PBEsol run on S-for-Ru substitution at the coincidence-type interphase boundary between (110)-oriented RuAl and (0001)-oriented Ti, A = 1.26 nm² per solute, coincidence lattice of 10:18 surface meshes, azimuthal rotation 5.3°, Ti strained by -2.2% and -4.2% (remark: the same calculation in r2SCAN missed its lab check; an idealized interface, with no sites tried inside the Ti; the conductor would break within itself first) finished: Rice-Wang change in work of separation per solute atom, solute on the Ti fracture surface (negative if embrittling) = -3.05 eV
HSE06-D3(BJ)//r2SCAN+rVV10 run on H-passivated Si(100)-2×1 with each dimer atom bonded to one H, reaction Si-H* + RuCp2 → Si-Ru(C5H5)* + CpH (RuCp2 = bis(cyclopentadienyl)ruthenium), simulation cell cross-section 1.18 nm² (remark: not checked against measurements) finished: ΔE_r for forming the adsorbed products from the non-interacting reactants = 0.99 eV, ΔE_r for non-interacting reactants going to non-interacting products = 1.69 eV, ΔE_des (gaseous product) = 0.70 eV
r2SCAN run on D022 Al3Hf(112) with one adsorbed C atom per cell, 116 Å² surface cell finished: d(Al–C), mean over bonds between added atoms and substrate = 2.00 Å, d(Hf–C), mean over bonds between added atoms and substrate = 2.31 Å
LDA run on HfO2 (polar orthorhombic Pca2₁) doped with Mg on 3.12% of the cation sublattice and charge-balanced by vacancies on 1.56% of O sites, (001) film, ε_xx = ε_yy = +2%, single SQS cell (Hf31MgO63) (remark: not checked against measurements) finished: unit-cell edge length a = 5.277 Å, lattice parameter b = 5.075 Å, lattice constant c = 4.946 Å
binary-encounter-Bethe (BEB) theory on Hartree-Fock orbitals with an ωB97M-V threshold run on gaseous BH(OMe), name: hydrido(methoxo)boron (remark: not checked against measurements) finished: 50 eV total electron ionisation (EI) cross-section = 5.97 Å², 70 eV total electron ionisation (EI) cross-section = 6.43 Å², 100 eV total electron ionisation (EI) cross-section = 6.35 Å², 200 eV total electron ionisation (EI) cross-section = 5.14 Å², 500 eV total electron ionisation (EI) cross-section = 3.07 Å², 1000 eV total electron ionisation (EI) cross-section = 1.87 Å²
HSE06 run on hydrogen interstitial close to the amorphous HfO2/amorphous InGa3Zn2O8 interface, 0.2 Å inside a-InGa3Zn2O8 from interface 1, coordinated by 1 O (q = +1) or by 1 Hf and 1 Zn (q = -1) (remark: one site in one model; one charge is only metastable; this method missed its lab check; includes rebonding) finished: mass-weighted distortion ΔQ (+1/-1) = 17.7 amu^½ Å
optB88-vdW//rev-vdW-DF2 run on reaction Mo(N(CH3)2)4* + O* → Mo(CH3NCH2)(N(CH3)2)3* + OH* on Mo(110) precovered with 9.1 O per nm², cell cross-section 1.75 nm^2 (remark: the same calculation in rev-vdW-DF2 missed its lab check on clean surfaces' barriers) finished: activation energy relative to the separately adsorbed reactants = 1.23 eV
HSE06 run on corundum (Al2O3), Fe_i, charge +1, spin 3/2, about Ci symmetry, nucleus: Al with 6 O at 1.84 to 1.97 Å, 3.68 Å from the atom with the most spin, mean of 2 alike (remark: the isotropic part lacks core polarization) finished: ²⁷Al isotropic hyperfine coupling constant = 1.51 MHz, axial part b of the aluminum-27 hyperfine interaction (A∥ = A_iso + 2b) = 0.46 MHz
r2SCAN run on amorphous In-Ga-Zn oxide (In:Ga:Zn = 5:1:6), Zn atom (bonded to 4 O; to 5 O without the defect; 2.61 Å from the defect) at an O vacancy (charge 0; the missing O was bonded to 2 In and 2 Zn; nearest metals In at 1.4 Å, Zn at 2.2 Å, Zn at 2.6 Å, Zn at 2.6 Å and In at 2.7 Å) (remark: not checked against measurements; a learned potential made the glass; with the core hole its sign may differ) finished: initial-state ΔBE(Zn 1s) vs. the Zn mean in the defect-free film = 0.37 eV, Zn 1s binding energy shift in the initial-state approximation, relative to the same atom without the defect = 0.27 eV
HSE06 run on O vacancy with added S near the amorphous Al2O3/amorphous InGaZnO4 interface, 0.6 Å into the a-Al2O3 from interface 1 (remark: one site in one model; not checked against measurements) finished: binding energy of S relative to a free S atom (positive if bound), charge state 0 before and after binding = 5.39 eV
r2SCAN+rVV10 run on P21/c Hf0.5Zr0.5O2 with 6.25% of the cations replaced by Gd and 6.25% by Ta, stress-free, Hf14Zr14Gd2Ta2O64 SQS supercell, one configuration finished: mean strain-clamped static permittivity, electronic plus ionic = 19.2, minimum principal value of the static relative permittivity tensor at fixed strain = 15.5, intermediate principal value of the clamped static dielectric tensor = 20.2, highest principal component of the static clamped-strain permittivity = 21.8
r2SCAN+rVV10 run on hydrogenated amorphous silicon carbide (SiC:H) with 42% H (modelled as Si40C44H60), reaction Si-H + H2 → Si-H + H2 of one molecule with one Si-H bond, at one 1.5 Å bond picked for a low product, with the attacked Si bonded to 1 H and 3 C, and the leaving H to 1 Si, at the transition state (remark: the glass is a bond-switching model; other bonds change too) finished: imaginary-mode wavenumber with the rest of the host held rigid = 1325 1/cm, interatomic distance from the attacked Si center to the leaving-group H = 1.74 Å, distance of the molecule's attacking hydrogen atom from the attacked silicon atom = 1.78 Å, attacking hydrogen–transferred hydrogen separation = 0.98 Å, H···H separation (leaving atom to transferred atom) = 1.14 Å
r2SCAN+rVV10 run on In single atom on defective free-standing 1H-MoS2 monolayer with a seven-atom vacancy (1 Mo + its 6 S neighbours) (remark: not checked against measurements; the empty opening is metastable; the atom falls into the opening, which then holds it; leaving the opening costs more) finished: ΔE‡ for passage through the sheet, relative to the landing site = 0.00 eV
rev-vdW-DF2 run on surface reaction TiI4* + AlCl3* → AlCl3I* + TiI3* on the Al-terminated γ-TiAl(110) surface (remark: this method missed its lab check; an adsorbed state has a lower form, perhaps behind a barrier; DFT didn't follow the whole path) finished: activation energy relative to the separately adsorbed reactants = 0.09 eV
r2SCAN run on a regular Si atom (as a self-trapping site) near the interface of HfO2/SiO2 on Si(001), 0.9 Å into the amorphous SiO2 from interface 3, the second interface of SiO2 with HfO2, at a site bonded to 4 O (remark: one site in one model; shallow levels aren't counted) finished: q for all E_F within the Si band gap = 0.00 e
ωB97M-V//ωB97X-D3(BJ) run on gas-phase dissociation Ta(NtBu)(NEtMe)2⁺ (rearranged) → Ta(NtBu)(NEtMe)⁺ (rearranged) + NEtMe (remark: not checked against measurements) finished: D(0 K) = 4.11 eV